First-principles data

Cs4BaF6 (R-3c) | HSE06, on the structure from r²SCAN | ε$_{∞}$ (HSE06) 2.18
CsNb(PO$_{4}$)$_{2}$ (C2/m, #12) | HSE06, on the structure from r²SCAN | ε$_{∞}$ (HSE06) 2.82
chalcopyrite cadmium silicon diarsenide | HSE06, on the structure from r²SCANh | ε$_{∞}$ (HSE06) 10.58; vs lab value: electronic permittivity = 11.6 (in the basal plane)
Sr2InF7 (P21/c) | HSE06, on the structure from r²SCAN | ε$_{∞}$ (HSE06) 2.26
Sc2TiO5 (Cmc21) | HSE06, on the structure from r²SCAN+rVV10 | ε$_{∞}$ (HSE06) 4.04
Tl$_{3}$TaO$_{4}$ (Imm2, #44) | HSE06, on the structure from r²SCANh | ε$_{∞}$ (HSE06) 4.40
AsPO$_{5}$ (P2$_{1}$2$_{1}$2$_{1}$, #19) | HSE06, on the structure from r²SCAN | ε$_{∞}$ (HSE06) 2.96
SbSiTe3 (R-3, #148) | HSE06, on the structure from r²SCAN | ε$_{∞}$ (HSE06) 13.17
Ga2Se5 (C2/m) | HSE06, on the structure from r²SCAN+rVV10 | ε$_{∞}$ (HSE06) 8.79
lead(II) metasilicate (P2/c, #13) | HSE06, on the structure from r²SCAN0 | ε$_{∞}$ (HSE06) 3.50
InSbS (C2/m, #12) | HSE06, on the structure from r²SCAN+rVV10 | ε$_{∞}$ (HSE06) 7.99
Ga$_{5}$As$_{3}$Se$_{3}$ (Cm, #8) | HSE06, on the structure from r²SCAN+rVV10 | ε$_{∞}$ (HSE06) 8.71